Calculated properties

HSE06 run on Zr2RuPd [Fm-3m] finished: softest optical mode frequency at q = 0 (negative if unstable) = 98.77 cm^-1
HISS run on Hf2GaN [P6_3/mmc], uniaxial strain ∥ [1-100]: +1% finished: calculated VBM–CBM gap = 0.0 eV